DFT results

According to GGA-PBE, HfTaN2 (P-6m2) has an average DOS within approximately ±0.4 eV of the Fermi level of 0.327 states/eV per atom.
At the rev-vdW-DF2 level, P substituting for Se in 1T-TaSe2 (P-3m1) (under -2.25% of biaxial strain in the (0001) plane, 25% P) shows an average DOS within approximately ±0.4 eV of the Fermi level of 0.432 states/eV per atom.
According to AM05, HfTa₂NbN₄ (P-6m2) has an average DOS within approximately ±0.4 eV of the Fermi level of 0.230 states/eV per atom.
According to r²SCAN+rVV10, Zr₂CN (R-3m) has an average DOS within approximately ±0.4 eV of the Fermi level of 0.237 states/eV per atom.